{"compound": "rhombohedral Ga15 Ge2 In16 P31", "space_group": "R3m, No. 160", "method": "r2SCANh", "density ρ [g/cc]": 4.49, "E_compound − E_competing phases [meV/atom]": 76}
{"compound": "cubic Al4 Ga1 Se8", "space_group": "F4̄3m, No. 216", "method": "r2SCAN+rVV10", "total magnetic moment per atom [μ_B/atom]": 0.00}
{"compound": "orthorhombic Pt2 Rh1", "space_group": "Cmcm, No. 63", "system": "(010)-oriented surface", "method": "r2SCAN+rVV10", "surface energy γ [J/m^2]": 2.57}
{"compound": "rhombohedral Be1 Po1 Te3 Zn3", "space_group": "R3m, No. 160", "method": "r2SCAN+rVV10", "formation energy per atom [eV per atom]": -0.42}
{"compound": "LiAgZnGeO4", "space_group": "Pc", "method": "an optimally tuned hybrid (PBE-based, with a spin-orbit correction)", "theoretical difference between the minimum direct gap and the fundamental gap with the optimally tuned hybrid functional [eV]": 0.42}
{"compound": "PtIn", "space_group": "C2/m", "method": "r2SCAN meta-GGA", "formation energy per atom [eV per atom]": -0.58}
{"compound": "HfTaV2Re2", "space_group": "Imm2", "method": "r2SCAN meta-GGA", "shear modulus [GPa]": 101, "modulus of elasticity [GPa]": 266}
{"compound": "tetragonal Hf3 Hg2 Mn1", "space_group": "P4/nmm, No. 129", "method": "r2SCAN meta-GGA", "average surface energy of the equilibrium crystal shape [J/m^2]": 1.24, "fractional area of the dominant set of symmetry-equivalent faces on the Wulff polyhedron [%]": 39, "flatness of the Wulff construction": 1.79, "elongation of the Wulff polyhedron": 1, "ECS sphericity": 0.87, "E_form (5 nm NP) [eV per atom]": 0.110}
{"compound": "triclinic Al4 F30 In4 Mg1 Ni1", "space_group": "P1̄, No. 2", "system": "(11̄0)-oriented surface", "method": "r2SCAN+rVV10", "remark": "about 0.7 eV more on a face of like energy", "ionization potential (semilocal DFT) [eV]": 9.15, "χ (semilocal DFT) [eV]": 8.48}
{"compound": "tetragonal Al2 Bi2 K1 N3 Ti8", "space_group": "P4/mmm, No. 123", "method": "r2SCAN meta-GGA", "remark": "the magnetic order is undecided", "total magnetic moment per atom [μ_B/atom]": 0.10}
{"compound": "trigonal Ag1 F9 Mn1", "space_group": "P3̄, No. 147", "method": "r2SCAN+rVV10", "formation energy per atom [eV per atom]": -1.59}
{"compound": "trigonal In2 S1 Sb1 Se1", "space_group": "P3̄m1, No. 164", "system": "elements: metals", "method": "r2SCAN+rVV10", "lowest antisite pair formation energy [eV]": 2.72}